SrAg2SnS3Se (P1) by mBJ => strong-absorption edge at α = 10 × 10⁴ cm⁻¹ 2.991 eV, spectral reflectance at 589 nm 22.00 %, n(589 nm) 2.763, 589 nm extinction coefficient 0.099, n(193 nm) 2.224, 193 nm extinction coefficient 1.677
CaCu3InS4 (Ama2) by DFT-HSE06 => strong-absorption edge at α = 10 × 10⁴ cm⁻¹ 2.850 eV, spectral reflectance at 589 nm 23.76 %, n(589 nm) 2.901, 589 nm extinction coefficient 0.021, n(193 nm) 2.406, 193 nm extinction coefficient 1.470
TlIF6 (R-3m), constrained to the CsIF6 lattice by HSEsol => strong-absorption edge at α = 10 × 10⁴ cm⁻¹ 4.916 eV, spectral reflectance at 589 nm 6.580 %, n(589 nm) 1.690, 589 nm extinction coefficient 0.000, n(193 nm) 1.425, 193 nm extinction coefficient 0.061
RhCuCs2F6 (Fm-3m) by LAK => strong-absorption edge at α = 10 × 10⁴ cm⁻¹ 0.991 eV, spectral reflectance at 589 nm 65.42 %, n(589 nm) 0.211, 589 nm extinction coefficient 0.987, n(193 nm) 1.951, 193 nm extinction coefficient 0.959
BiBa2SbO6 (R-3) by DFT-HSE06 => strong-absorption edge at α = 10 × 10⁴ cm⁻¹ 3.985 eV, spectral reflectance at 589 nm 13.23 %, n(589 nm) 2.144, 589 nm extinction coefficient 0.000, n(193 nm) 1.953, 193 nm extinction coefficient 0.813
TaLu2LaO7 (Cmcm), biaxial ε_∥ = +0.75%, (001) plane by DFT-r2SCAN => strong-absorption edge at α = 10 × 10⁴ cm⁻¹ 4.733 eV, spectral reflectance at 589 nm 13.53 %, n(589 nm) 2.164, 589 nm extinction coefficient 0.000, n(193 nm) 2.423, 193 nm extinction coefficient 0.926
Li3PO4 (P-43m) by MS0 => strong-absorption edge at α = 10 × 10⁴ cm⁻¹ 7.821 eV, spectral reflectance at 589 nm 5.183 %, n(589 nm) 1.590, 589 nm extinction coefficient 0.000, n(193 nm) 1.758, 193 nm extinction coefficient 0.000 [experimental value: Li3PO4 (lithiophosphate, Pmn21): refractive index = 1.557 (at 589 nm, middle principal value)]
SnHf3Cd4O12 (P-1) by TPSS => strong-absorption edge at α = 10 × 10⁴ cm⁻¹ 3.763 eV, spectral reflectance at 589 nm 15.80 %, n(589 nm) 2.320, 589 nm extinction coefficient 0.000, n(193 nm) 2.434, 193 nm extinction coefficient 1.332
ordered Si1.5Ge0.5C3 (Cm) by DFT-HSE06 => strong-absorption edge at α = 10 × 10⁴ cm⁻¹ 4.274 eV, spectral reflectance at 589 nm 22.07 %, n(589 nm) 2.772, 589 nm extinction coefficient 0.018, n(193 nm) 3.651, 193 nm extinction coefficient 1.061
AlGa4CuTe8 (P-42m), under uniaxial strain of +3% in the [001] direction, other dimensions fixed by DFT-PBEsol => strong-absorption edge at α = 10 × 10⁴ cm⁻¹ 1.514 eV, spectral reflectance at 589 nm 37.86 %, n(589 nm) 3.877, 589 nm extinction coefficient 1.083, n(193 nm) 1.229, 193 nm extinction coefficient 2.251
CdCs2SbH (P21/m) by DFT-PBEsol => strong-absorption edge at α = 10 × 10⁴ cm⁻¹ 1.651 eV, spectral reflectance at 589 nm 34.15 %, n(589 nm) 3.236, 589 nm extinction coefficient 1.309, n(193 nm) 1.014, 193 nm extinction coefficient 1.221
BiF3 (Cmcm) by r2SCAN+D3(BJ) => strong-absorption edge at α = 10 × 10⁴ cm⁻¹ 5.895 eV, spectral reflectance at 589 nm 9.491 %, n(589 nm) 1.891, 589 nm extinction coefficient 0.000, n(193 nm) 3.102, 193 nm extinction coefficient 0.923 [experimental value: BiF3 (phase not stated): refractive index = 1.74 (at 589 nm)]
YPb2SbO6 (Fm-3m), constrained to the Ba2YSbO6 lattice by evGW0@r2SCAN => strong-absorption edge at α = 10 × 10⁴ cm⁻¹ 3.641 eV, spectral reflectance at 589 nm 18.62 %, n(589 nm) 2.518, 589 nm extinction coefficient 0.000, n(193 nm) 1.756, 193 nm extinction coefficient 1.912
ordered In0.375Al0.625P0.125As0.875 (Pm) by rSCAN => strong-absorption edge at α = 10 × 10⁴ cm⁻¹ 2.583 eV, spectral reflectance at 589 nm 31.67 %, n(589 nm) 3.565, 589 nm extinction coefficient 0.168, n(193 nm) 1.381, 193 nm extinction coefficient 2.585
Hg2GeTe4 (I-42m) by DFT-HSE06 => strong-absorption edge at α = 10 × 10⁴ cm⁻¹ 1.966 eV, spectral reflectance at 589 nm 35.33 %, n(589 nm) 3.785, 589 nm extinction coefficient 0.719, n(193 nm) 1.623, 193 nm extinction coefficient 1.824
CuHg2AlTe4 (Pmn21), -2% uniaxial strain along [100] by DFT-HSE06 => strong-absorption edge at α = 10 × 10⁴ cm⁻¹ 2.244 eV, spectral reflectance at 589 nm 31.83 %, n(589 nm) 3.553, 589 nm extinction coefficient 0.341, n(193 nm) 1.832, 193 nm extinction coefficient 2.302